First-principles data

Calculations on CdZnGe2Bi4 in I-4 with DFT-PBEsol yield a minimum optical phonon frequency ω_min at the Γ point (imaginary modes negative) of 17.45 1/cm.
With DFT-r2SCAN, we obtain for Ba2PdH4 in I4/mmm a computed E_g (direct) of 1.932 eV.
With DFT-PBEsol, we obtain for CaMg2CdO4 in Cmmm (-1.5% biaxial strain in the (001) plane) an average volume per atom of 11 Å³/atom.
With r2SCAN+rVV10, we obtain for Li4HgSb2 in R-3m a computed bandgap energy of 0.7 eV.
With HSE06+BSE, we obtain for Cl4 Na2 Zn1 in No. 65 an electron–hole binding energy of the lowest direct excitonic state of 1.356 eV, a lowest optically allowed excitonic transition energy of 4.865 eV and a RI at 589 nm (incl. excitons) of 1.819.
Calculations on Ca2V2O7 in P-1 (+3% uniaxial strain along [010], other dimensions held) with DFT-r2SCAN (remark: without LO-TO splitting) yield a highest-frequency Γ mode without LO–TO splitting of 927 1/cm.
With DFT (LDA), we obtain for Ba2AlNbO6 in Fm-3m a computed bandgap energy of 3.0 eV.
With DFT-r2SCAN, we obtain for Al6 Ta1 Ti1 in No. 123 a lattice parameter a of 3.826 Å, a lattice constant c of 8.553 Å, a theoretical density of 5.183 g/cc and an average nearest-neighbor distance ⟨d_NN⟩ of 2.705 Å.
Calculations on Ba1 Ga4 O8 Sr1 in No. 216 with DFT-PBEsol yield a ΔE_f of -2.0 eV atom⁻¹.
With DFT-PBEsol, we obtain for Be4 O3 Te1 in No. 38 (remark: doubtful: the cell and its end members may not have kept one structure) a ΔE_mix vs. P42/mnm BeO and P42/mnm BeTe of 589.0 meV per atom.
With DFT (LDA), we obtain for Ba2 Ca1 O3 in No. 15 ([001]–[010] shear strain: +1.2%) a computed E_g (direct) of 3.035 eV.
Calculations on Pd1 V8 in No. 139 (P = 3 GPa) with HISS yield an average volume per atom of 13 Å³/atom.
With DFT-r2SCAN, we obtain for chalcopyrite CuGaTe2 in I-42d an average volume per atom of 27 Å³/atom.
Calculations on Al3 As1 In1 P3 in No. 38 with PET-OMat-S (machine-learned potential) yield an average volume per atom of 23 Å³/atom.
With DFT-HSE06, we obtain for pyrite-type GeN2 (P = 15 GPa) a computed bandgap energy of 4.4 eV.
With DFT (LDA), we obtain for VWN2 in Pmm2 an average volume per atom of 9 Å³/atom.
With DFT (LDA), we obtain for Ag1 Hf1 in No. 129 a density of states within about 0.4 eV of the Fermi energy of 0.516 states/eV per atom.
Calculations on Co1 La3 Sn1 in No. 221 with DFT-r2SCAN yield a ΔE_f of -0.5 eV atom⁻¹.
Calculations on C1 O1 Ta2 in No. 156 with DFT-PBEsol yield a density of states within about 0.2 eV of the Fermi energy of 0.169 states/eV per atom, an avg. Fermi velocity v_F of 3.355 10⁵ m/s, a G_H of 62.54 GPa, a VRH-averaged elastic modulus E of 171.5 GPa, an elastic stiffness c11 of 269.5 GPa and an elastic stiffness c12 of 173.2 GPa.
With DFT (LDA), we obtain for Ta2WMoC4 in P3m1 a density of states within about 0.2 eV of the Fermi energy of 0.635 states/eV per atom.
Calculations on Al1 Ga1 Se4 Y6 in No. 12 (ε_biax = +0.5% in the (001) plane) with DFT-r2SCAN (remark: without LO-TO splitting) yield a highest-frequency Γ mode without LO–TO splitting of 304 1/cm.
With HISS, we obtain for Ga1 In5 P4 Sb2 in No. 21 a computed bandgap energy of 1.1 eV.
With MS-PBEl, we obtain for Al1 Au2 Y1 in No. 225 (lattice parameters set to ZrAu2Al values) a density of states within about 0.2 eV of the Fermi energy of 0.391 states/eV per atom and an avg. Fermi velocity v_F of 8.312 10⁵ m/s.
Calculations on Cd5 Co1 La1 in No. 123 with PBEsol+SOC yield a density of states within about 0.2 eV of the Fermi energy of 0.999 states/eV per atom, a largest local magnetic moment (spin contribution) of 1.089 μ_B and a maximum magnitude of the site-projected orbital moment of 0.112 μ_B.
With r2SCAN+D3(BJ), we obtain for In2 S1 Se5 Y2 in No. 8 (-4.5% strain along [001], no Poisson relaxation) an average nearest-neighbor distance ⟨d_NN⟩ of 2.610 Å, a shortest bond length from Se to its first coordination sphere of 2.518 Å and a distance from Se to its farthest first-shell neighbor of 2.748 Å.
With DFT (LDA), we obtain for H4 Pd1 Sr1 in No. 71 (remark: without LO-TO splitting) a highest-frequency Γ mode without LO–TO splitting of 1942 1/cm.
With PBE0-1/3, we obtain for SrCO3 in R3m (+1.5% uniaxial strain along [0001]) a computed E_g (direct) of 7.994 eV, a strain-induced change in total energy of 0.191 meV per atom and an applied uniaxial stress (σ > 0 for tension) of 0.683 GPa.
Calculations on MgLu2HfO6 in R3 with DFT-r2SCAN yield a static relative permittivity of 14.
Calculations on Ge1 Sc1 in No. 63 with HSEsol yield a minimum optical phonon frequency ω_min at the Γ point (imaginary modes negative) of 120.0 1/cm.
With DFT-HSE06, we obtain for Co3 Hf1 In3 Zn3 Zr2 in No. 44 a computed bandgap energy of 0.2 eV.
Calculations on P1 S1 Sb1 Se2 in No. 8 with rVV10 yield an average volume per atom of 26 Å³/atom.
Calculations on Cu2 Sn1 in No. 129 with MS1 yield a density of states within about 0.2 eV of the Fermi energy of 0.304 states/eV per atom.